Simulation summary

amorphous In-Ga-Zn oxide (In:Ga:Zn = 1:2:1), Ga atom (bonded to 4 O; 2.66 Å from the defect) at interstitial H (charge -1; as H on metal; nearest metals Ga at 1.6 Å, Ga at 2.4 Å, Ga at 2.7 Å, Ga at 2.8 Å and Zn at 3.4 Å) by HSE06 on r2SCAN geometries (remark: such values missed their lab check; a learned potential made the glass; usually not the lowest form at this charge) => quadrupole interaction constant C_Q of the ⁷¹Ga nucleus 13.1 MHz
Y/W co-substituted Pca2₁ ZrO2 (Y on 12.5% of cation sites, W on 6.25% of cation sites), no applied stress, random alloy modelled by one Zr26Y4W2O64 SQS, single-domain, axis convention: 1 the longest axis, 3 parallel to P on the fluorite-referenced branch by r2SCAN+rVV10 (remark: not checked against measurements) => elastic modulus C44 81 GPa, elastic modulus C55 74 GPa, elastic modulus C66 106 GPa
[V(H2O)6]³⁺(aq) + Cl⁻(aq) ⇌ [VCl(H2O)5]²⁺(aq) + H2O by PBE0-D3(BJ)/SMD//B3LYP-D4 with 12 explicit outer waters (remark: the same calculation in ωB97M-V/SMD missed its lab check; the method's mean absolute error on like measurements is 2.2 log units) => log10 of the stability constant at 25 °C -0.9
rupture of the silicon–carbon bond of the low-k organosilicate model compound SiF3-CH3 by the HF2⁻ anion in an aqueous medium, no further explicit waters, etchant at 1 mol/L, associative path by ωB97M-V/SMD//B3LYP-D4 (remark: this method missed its lab check; with so few waters the separated reactants lie too high, so the etchant seems too reactive) => Δ‡G at 25 °C (greatest increase from the reactants or any preceding local minimum) 114.1 kJ/mol, base-10 logarithm of the per-bond Eyring rate in s⁻¹ at 25 °C and an etchant concentration of 1 mol L⁻¹ -7.2, base-10 logarithm of the second-order rate constant per bond in L/(mol·s) from the Eyring equation at 25 °C and infinite dilution -5.4